First-principles data

the reactant complex of the gas-phase reaction Hf(MeCp)2(CH3)2 + Si(OH)(CH3)(OSiH3)2 → Hf(OSi(CH3)(OSiH3)2)(MeCp)(CH3)2 + MeCpH, singlet; second reactant: a molecular model of a silanol beside a methyl; surface modeled: a low-k organosilicate; MeCpH: 1-methylcyclopentadiene
functional: ωB97X-D3(BJ)
relative entropy at 298 K and 1 bar (vs. separated reactants): -203.7 J/(mol K)
net Hirshfeld charge on the first reactant moiety: 0.05 e

zinc-blende GaP (F-43m), Te on P's site next to a vacancy of P, charge +1, spin 1/2, about C1 symmetry, nucleus: Ga with 2 P at 2.41 to 2.43 Å, 1 Ga at 2.70 Å and 1 Te at 2.89 Å, 3.46 Å from the atom with the most spin
functional: DD-PBE0 on HSE06 geometries
remark: this charge is never the stable one; the isotropic part lacks core polarization
A_iso(⁶⁹Ga): 193 MHz
⁶⁹Ga anisotropic hyperfine parameter b (A∥ = a + 2b): 16.8 MHz

amorphous gallium-zinc oxide (1:1 Ga:Zn), Zn atom (bonded to 4 O; 3.15 Å from the defect) at interstitial H (charge -1; as H on metal; nearest metals Zn at 1.7 Å, Ga at 1.8 Å, Zn at 3.1 Å, Zn at 3.2 Å and Ga at 3.2 Å)
functional: DFT-r2SCAN
remark: not checked against measurements; a learned potential made the glass; usually not the lowest form at this charge; without the cell's charged background, about 0.2 eV higher per unit of positive charge; with the core hole its sign may differ
initial-state Zn 1s binding energy relative to the average for zinc in the defect-free film: -0.21 eV
initial-state Zn 1s core-level binding energy shift relative to the same atom in the defect-free structure: -0.04 eV

splitting of surface-bound HCHO into surface-bound CH₂ and one O adatom on Ru(0001) with C6H5C2H5 preadsorbed at an areal density of 1.3 nm⁻², 1.59 nm² cell, PhEt: ethylbenzene
functional: RPBE//rev-vdW-DF2
remark: the clean surface's cell may differ in width
transition-state destabilisation relative to the clean surface, both energies referenced to the gas (positive = less stable): 0.11 eV

a-In–Ga–Zn–O with cation ratio In:Ga:Zn = 2:1:3, O atom (neighbours Zn at 1.90 Å (which has 4 O), Ga at 1.92 Å (4 O), Zn at 1.96 Å (4 O), In at 2.27 Å (6 O); 2.8 Å from the defect) at an O vacancy (charge +2; the missing O was bonded to 2 In and 1 Zn; nearest metals Zn at 2.4 Å, Zn at 2.6 Å, In at 2.7 Å, In at 3.0 Å and In at 3.1 Å)
functional: HSE06 ΔSCF on r2SCAN geometries
remark: not checked against measurements; a learned potential made the glass; without the cell's charged background, about 0.2 eV higher per unit of positive charge
O 1s BE shift vs. mean O BE of the defect-free film: 0.75 eV

Nb on Mo's site beside C on S's site in free-standing monolayer 2H-MoS₂
functional: DFT-HSE06
remark: such sites, shapes and spins missed their lab check
shortest Nb–C bond length, charge state 0: 2.11 Å
net atomic charge of Nb from Bader analysis, charge state 0: 1.77 e
shortest C–Mo bond length, charge state 0: 1.98 Å
net atomic charge of C from Bader analysis, charge state 0: -0.91 e
total magnetic moment (spin only) in charge state -1: 0.0 μ_B
shortest Nb–C bond length, charge state -1: 2.06 Å

amorphous gallium-zinc oxide (5:1 Ga:Zn), O atom (bonded to 3 Ga; 2.63 Å from the defect) at an O vacancy (charge 0; the missing O was bonded to 3 Ga; nearest metals Ga at 1.4 Å, Ga at 1.6 Å, Ga at 2.6 Å, Ga at 3.3 Å and Ga at 3.3 Å)
functional: LAK on r2SCAN geometries
remark: such values missed their lab check; a learned potential made the glass; includes a lasting rearrangement of the glass
oxygen-17 quadrupolar coupling C_Q: 5.41 MHz

otherwise H-passivated Ge(110) surface, reaction SiH2CH3* + H* → SiH2* + CH4(g) (elimination from an adsorbed fragment; the group's CH3 leaves with the other site's H) at two bonded surface atoms (Ge-SiH2CH3 and Ge-H), lateral cell area of 1.36 nm²
functional: RPBE//r2SCAN+rVV10
remark: not checked against measurements; other bonds change too
ΔE_rxn (separated products): 0.76 eV
reaction energy, final state = products on the surface before desorption: 0.84 eV
E_des of the gaseous product: -0.08 eV

an O vacancy near the interface of amorphous Al2O3 on amorphous SiO2, 3.2 Å into the amorphous Al2O3 from interface 2, at a site bonded to 3 Al, Fermi level at the VBM of amorphous Al2O3, against O2 molecules
functional: DFT-r2SCAN
remark: one site in one model; not checked against measurements
defect formation energy in charge state 0: 6.55 eV

bare GaAs(110), Ga atom (bonded to 3 C, and to As of the surface) of intact adsorbed GaEt3, coverage 0.74 per nm²
functional: PBEsol ΔSCF on r2SCAN+rVV10 geometries
remark: its lab check passed, but had no case like this; its calibration, in a metal, may not carry over; at best metastable, as a reacted form is lower
Ga 2p3/2 core ionization energy (relative to the vacuum level of the surface with no adsorbate, calibrated using one experimental peak): 1120.75 eV

a-In–Ga–Zn–O with cation ratio In:Ga:Zn = 1:4:1, O atom (bonded to 2 In and 1 Ga; to 2 In and 2 Ga without the defect; 3.56 Å from the defect) at an O vacancy holding two H (charge +2; as one H on metal and a hydroxyl; the missing O was bonded to 3 Ga; nearest metals Ga at 1.5 Å, Zn at 2.9 Å, Ga at 3.0 Å, Ga at 3.0 Å and Ga at 3.0 Å)
functional: HSE06 on r2SCAN geometries
remark: such values missed their lab check; a learned potential made the glass; includes a lasting rearrangement of the glass
oxygen-17 quadrupolar coupling C_Q: 5.23 MHz

aqueous cleavage of the Si-Si bond of SiH-Si at a corner of a ten-atom cage cut from silicon and capped with H, as on a (111) face (a cluster model of silicon) by water (helped by H3PO4), 3 additional explicit water molecules, 1 M etchant, associative mechanism
functional: r2SCAN-D4/SMD//B3LYP-D4
remark: this method missed its lab check
relative Gibbs energy of the pre-reactive complex (25 °C, separated reactants as zero): 30.7 kJ/mol
first transition-state free energy with respect to infinitely separated reactants (silicon–oxygen bond formation and hydrogen transfer, 25 °C): 160.3 kJ/mol
ΔG of the first intermediate (adduct) vs. separated reactants at 25 °C: 135.7 kJ/mol
Gibbs free energy of the second intermediate (bond cleaved, new group on the central atom) relative to the separated reactants at 25 °C: 127.8 kJ/mol
free energy of the product complex with respect to the isolated reactants at 25 °C: -2.9 kJ/mol

borophosphosilicate glass with three B and two P to 14 Si (modelled as Si28B6P4O75), reaction P-O + CH3OH → P-OCH3 + H-O of one molecule with one P-O bond, at one 1.57 Å bond picked for a low product, with the attacked P bonded to 4 O, and the leaving O to 1 P and 1 Si at an angle of 151° to the bond
functional: PBE0-D3(BJ) on r2SCAN+rVV10 geometries
remark: the glass is a bond-switching model
calculated E_LUMO − E_HOMO at Γ for the starting cell without the molecule: 7.81 eV
calculated supercell band gap at Γ with the unreacted molecule nearby: 6.48 eV
calculated Eg(Γ) of the product cell: 7.88 eV

α-Al₂O₃ (R3̄c), (V_O–N_O) defect complex, total magnetic moment 0 μB for q = +3 and 1 μB for q = +2, metastable configuration at q = +2
functional: DFT-HSE06
remark: it has rearranged away from the named sites; a lower electronic state was found; such energies were too low in their lab check
Eem for electron capture at q = +3 (vertical, if radiative): 2.27 eV
optical ionization energy (vertical) for hole detrapping from charge +3: 5.84 eV

aqueous conversion of [WO2(C4H3O5)(OH)]²⁻ (distorted octahedral, singlet, ligand bound by 1 alcohol O and 2 carboxyl O) to [WO2(C4H3O5)(OH)(H2O)]²⁻ (octahedral, singlet, ligand bound by 1 alcohol O and 1 carboxyl O), balanced by liquid water; ligand, in any protonation state: L-malate
functional: PBE0-D3(BJ)/SMD//B3LYP-D4 with no outer waters
remark: not checked against measurements
change in standard Gibbs free energy at 25 °C: 18.7 kJ/mol

Cr solute at the Σ5(210)[001] STGB in bcc Mo, 1 solute atom per 0.89 nm²
functional: RPBE
remark: the same calculation in r2SCAN missed its lab check
lowest segregation energy, referenced to a substitutional site in bulk Mo (negative values favour segregation): -0.45 eV

rhombohedral Bi2Se3 (R-3m), Ti on Bi's site
functional: r2SCAN+rVV10 with HSE06 band edges
remark: a further charge may be stable; this method missed its lab check
maximum stable charge state: 1 e
lowest charge state that is stable: 0.00 e

gas-phase protonolysis CpRh(C2H4)2 + PH₃ → Rh(C₂H₄)₂(PH₂) + CpH
functional: ωB97X-D3(BJ)
molar reaction entropy ΔrS at T = 298 K and p = 1 bar: 24.9 J/(mol K)
ZPE contribution to the enthalpy of reaction: 2.3 kJ/mol

surface reaction CH₃C(CH₂)CH₃* → CH₃C(CH₂)CH₂* + H* over θ-CuAl₂(101) (Al/Cu termination)
functional: rev-vdW-DF2
r(C···H) of the scissile bond in the transition structure: 1.81 Å
magnitude of the TS imaginary frequency with the slab atoms held fixed: 348 cm-1
total net Bader charge of the adsorbed species in the TS geometry: -0.61 e
zero-point vibrational energy correction to the forward reaction barrier: -0.18 eV

alpha-cristobalite SiO₂ (101) surface carrying 4.9 × 10¹⁴ single silanols/cm², band of the C-H stretch of CH3 bonded to N (2 modes per cell) at the reacting site after the step O-HfCl3* + Me2NNH2 → O-HfCl2(NHNMe2)* + HCl (earlier: HfCl4 binds at O-H and loses Cl as HCl), A_cell = 1.6 nm²
functional: rev-vdW-DF2
remark: the product may have lower forms
average length of the stretching bonds: 1.100 Å

the gas-phase dissociative electron attachment e⁻ + TaCl5(NCMe) → TaCl4(NCMe)⁻ (rearranged) + Cl, NCMe: acetonitrile
functional: B2GP-PLYP-D3(BJ)//ωB97X-D3(BJ)
remark: not checked against measurements
thermodynamic threshold (T = 0 K): 0.92 eV

interstitial Cl in a-InGaZnO₄ at a reduced density of 4.75 g/cm³, site where it sits as a chloride ion in charge state -1, Cl bonded to Zn at 2.36 Å and In at 2.50 Å, EF at the CBM, relative to ½Cl₂
functional: DFT-HSE06
remark: a learned potential made the glass; not checked against measurements; one site in one model
formation energy in charge state -1: -2.59 eV

free-standing (010) slab of polar orthorhombic (Pca21) ZrO₂ with 2 cation layers, polar axis: c, adsorbed H₂O: 2 per face, cell area: 27 Å²
functional: one-shot HSE06 on r2SCAN+rVV10 orbitals and geometries
remark: not checked against measurements; the bare film is only metastable; sensitive to the arrangement of H
Δ(E_vac − E_VBM) relative to the bare film (bulk VBM, mean of the two faces): -0.19 eV

the reaction Sc(Me-amd)3* → Sc(Me-amd)2* + Me-amd* on Al/Sc-terminated Al3Sc(111) precovered with 6.9 H per nm², 2.03 nm² cell, Me-amd: N,N'-dimethylacetamidinate
functional: rev-vdW-DF2
remark: this method missed its lab check on clean surfaces' barriers; the layer rearranges into a higher form than its reference, and a lower one may exist; the search may have missed a lower arrangement of the layer; it binds differently on the clean surface
transition-state destabilisation relative to the clean surface, both energies referenced to the gas (positive = less stable): 0.77 eV

Al₂O₃/Al₀.₂₅Ga₀.₇₅N(0001), Al atom (bonded to 4 O at 1.77 to 1.90 Å and 1 F at 1.96 Å; bonded to the added F; 1.8 Å into the amorphous Al2O3 from the interface at the Ga face (0001) of Al0.25Ga0.75N) at a Ga dangling bond (backed by three N) with added F (charge 0; 0.2 Å into the Al0.25Ga0.75N from the interface at the Ga face (0001) of Al0.25Ga0.75N) in a stack
functional: r2SCAN ΔSCF on HSE06 geometries
remark: atoms' shifts narrowly missed their lab check; one small model of the interface; the glass has partly ordered; the frozen core made Al's shifts 12% off in test molecules
Al 2p BE shift vs. the same atom without the defect: 0.04 eV

product complex of the gas-phase ligand exchange Hf(N(CH3)2)4 + SiH2Cl2 → Hf(N(CH3)2)3Cl + SiH2ClN(CH3)2, S = 0
functional: ωB97X-D3(BJ)
silicon–nitrogen distance for the bond that the reaction forms: 1.81 Å
silicon-nitrogen bond order from Mayer analysis for the bond that the reaction forms: 0.84

cleavage of the Ta–O bond by NH₃ in water for the TaO(OH)₂-OTaO(OH)₂ cluster model of Ta₂O₅, 3 additional explicit waters, etchant concentration 1 mol L⁻¹, via initial coordination of the entering ligand to the metal, not the lowest route located
functional: PBE0-D3(BJ)/SMD//B3LYP-D4
remark: this method missed its lab check; the metal has fewer neighbors than in many solids, so may react far more easily than its film; the metal may hold too few waters; ωB97M-V's barriers on metals are below measured ones; forms with a further bridge, which can be much lower, were left out
overall free-energy barrier ΔG‡ (25 °C, largest climb from the reactants or any earlier minimum): 64.5 kJ/mol

a 4-atom Sb cluster on monolayer MoSe2, unreacted with the surface
functional: HSE06+D3(BJ)//r2SCAN+rVV10
remark: the same calculation in r2SCAN+rVV10 missed its lab check
energy of the heaped or upright form relative to the flat-lying form: -1.53 eV

CoCl₂* + SiI₃* -> CoCl* + SiClI₃* on Co/Si-terminated CoSi₂ (110)
functional: harmonic transition-state theory on rev-vdW-DF2
remark: this method missed its lab check on barriers; close to its periodic image, so may depend on the cell's size; only an estimate, as no saddle converged
log10 of the forward rate coefficient in s⁻¹ per surface site at 200 °C, for unit coverages of the reactants: 4.2
log10 of the forward rate coefficient in s⁻¹ per surface site at 300 °C, for unit coverages of the reactants: 5.8
log10 of the forward rate coefficient in s⁻¹ per surface site at 400 °C, for unit coverages of the reactants: 7.0
log10 of the reverse rate constant in s⁻¹ at 300 °C, per site at unit coverages: 7.6

RuH₂(PF₃)₃(ads) → RuH(PF₃)₃(ads) + H(ads) on RuAl(110) with mixed Al/Ru termination
functional: harmonic transition-state theory on rev-vdW-DF2
remark: this method missed its lab check on barriers
log10(k1/s⁻¹), forward step, T = 200 °C: 13.0
log10(k1/s⁻¹), forward step, T = 300 °C: 13.1
log10(k1/s⁻¹), forward step, T = 400 °C: 13.1
log10 of the reverse rate constant in s⁻¹ at 300 °C, per site at unit coverages: 10.5

the reaction Al(CH3)3* → Al(CH3)2* + CH3* on Al/Ir-terminated IrAl(110) precovered with 7.8 Cl per nm², 1.02 nm² cell
functional: rev-vdW-DF2
remark: this method puts whole depositions too far uphill; the layer rearranges into a higher form than its reference, and a lower one may exist; it may split as it lands
ΔEr (each adsorbed species calculated separately): -0.03 eV

orthorhombic TiSi₂ (Fddd), freestanding 2.98-nm-thick (001)-oriented thin film, slab of 14 atomic planes plus an ordered array of 5.1 nitrogen adatoms per nm² on the upper face, indexed with a shortest and c longest
functional: RPBE on rescaled r2SCAN geometries
remark: this method missed its lab check on elements' work functions
work function Φ averaged over both faces: 3.89 eV